Calculated properties

PBE+D3 predicts that the (10-10) face of wurtzite GaP (P6_3mc) (10.0 Å slab) (remark: doubtful: it includes the strain energy of another functional's geometry) has an E_surf of 0.88 J/m2. Experimentally, GaP (zinc-blende, F-43m) has a surface energy of 1.9 J/m² ((110) face).